Computed values

RPBE//r2SCAN+rVV10 gives the reaction AlMe2* → AlMe* + Me* (further dissociation; following AlMe3 → AlMe2* + Me*; the grafted Al is bonded to two O of the surface) on bare amorphous InGaZnO4 (1.16 nm² supercell) (remark: not checked against measurements; one patch of a glass that a learned potential made) a reaction energy (negative = exothermic) of -0.83 eV.